DFT results

Q: What does HSE06 give for the v_Mg–Ga_Mg complex in B1 magnesium oxide (q = +2, S = 3/2, approximately C_2v symmetry)?
A: The total net spin on gallium atoms is 0.00 electrons, the total net spin on magnesium atoms is -0.06 electrons and the total net spin on oxygen atoms is 3.06 electrons.

Task: estimate the DD-PBE0 on HSE06 geometries result for Li on Ga's site next to O on N's site in wurtzite GaN in P63mc (charge +1, spin 1, about C1 symmetry).
Answer: total net spin on gallium atoms -0.03 electrons, total net spin on lithium atoms 0.06 electrons, total net spin on nitrogen atoms 1.97 electrons and total net spin on oxygen atoms 0.01 electrons

Task: estimate the PBEsol on HSE06 geometries result for S on P's site next to a vacancy of Ga in zinc-blende GaP in F-43m (charge -1, spin 1/2, about Cs symmetry).
Answer: total net spin on gallium atoms 0.13 electrons, total net spin on phosphorus atoms 0.86 electrons and total net spin on sulfur atoms 0.01 electrons

Task: estimate the DD-PBE0 on HSE06 geometries result for the Na_i–Ga_Si complex in quartz (silica) in P3221 (+1 charge state, S = 1/2, symmetry close to C1) (remark: HSE06, which gave the structure, may spread the hole too far).
Answer: total net spin on gallium atoms -0.01 electrons, total net spin on sodium atoms 0.00 electrons, total net spin on oxygen atoms 1.02 electrons and total net spin on silicon atoms -0.01 electrons

Task: estimate the r2SCAN on HSE06 geometries result for Ga on Hf's site next to a vacancy of O in HfZrO4 in Pc (polar orthorhombic phase, Hf and Zr in alternate (001) planes, charge +2, spin 1/2, on the O site with 2 Hf and 1 Zr at a mean 2.11 Å, about C1 symmetry).
Answer: total net spin on gallium atoms -0.01 electrons, total net spin on hafnium atoms -0.01 electrons, total net spin on oxygen atoms 1.04 electrons and total net spin on zirconium atoms -0.02 electrons

Task: estimate the r2SCAN on HSE06 geometries result for the Li_i–Zn_Ga complex in β-gallium(III) oxide (charge state +1, total spin 1/2, Ga site with CN = 4 (avg. Ga–O 1.84 Å), point group ≈ C1).
Answer: total net spin on gallium atoms -0.02 electrons, total net spin on lithium atoms 0.00 electrons, total net spin on oxygen atoms 1.02 electrons and total net spin on zinc atoms 0.01 electrons

Q: What does PBEsol on HSE06 geometries give for Ga-site Tc in indium gallium zinc oxide InGaZnO4 in P2/m (Ga/Zn row ordering, q = +1, S = 3/2, near-Cs symmetry)?
A: The total net spin on gallium atoms is 0.06 electrons, the total net spin on indium atoms is 0.03 electrons, the total net spin on oxygen atoms is 0.75 electrons, the total net spin on technetium atoms is 2.12 electrons and the total net spin on zinc atoms is 0.04 electrons.

Task: estimate the r2SCAN on HSE06 geometries result for the Se_Si–Ga_Si complex in diamond cubic silicon (charge state 0, total spin 1/2, approximate point group C3v) (remark: probably depends on the cell's size).
Answer: total net spin on gallium atoms 0.02 electrons, total net spin on selenium atoms 0.03 electrons and total net spin on silicon atoms 0.95 electrons

Q: What does DD-PBE0 on HSE06 geometries give for the point defect Ga_P in cubic indium phosphide in F-43m (-1 charge state, S = 1/2, symmetry close to C1)?
A: The total net spin on gallium atoms is 0.29 electrons, the total net spin on indium atoms is 0.33 electrons and the total net spin on phosphorus atoms is 0.39 electrons.